First-principles data

With r2SCAN, we obtain for NiAuBi₃ (space group C2/m) a plasma energy ħω_p of 4.29 eV, an RMS Fermi velocity of 6.70 ×10⁵ m/s, a ρλ of 18.5 ×10⁻¹⁶ Ω m², an ωp,min of 3.32 eV, a largest principal value of ωp of 5.28 eV and a resistivity × MFP along the best axis of 12.3 ×10⁻¹⁶ Ω m².
With r2SCAN+rVV10, we obtain for C₃H₈NO₆PZn (space group P2₁/c) a density of states effective mass for electrons of 1.2 m0, an effective density of states in the conduction band at room temperature of 3.3e+19 cm^-3, a spacing of the two lowest CBs of 0.28 eV, an effective mass (holes) of 26 m0, a DOS effective mass m*_DOS (holes) of 18 m0 and a valence band effective density of states Nv at room temperature of 1.9e+21 cm^-3.
Calculations on NaCu₃ZrTe₄ (space group P4̄3m) with r2SCAN+rVV10 yield a distance to the convex hull of 125 meV atom⁻¹, a crystal binding energy relative to isolated atoms of 3.76 eV atom⁻¹, a mass per unit volume of 5.36 g/cc and a DFT+SOC formation energy of -0.469 eV atom⁻¹.
With r2SCAN, we obtain for CaMgIn₆ (space group P4/mmm) a reflectance at 450 nm of 82 %, a reflectance at 550 nm of 84 %, a reflectance at 633 nm of 86 % and a reflectance at 650 nm of 86 %.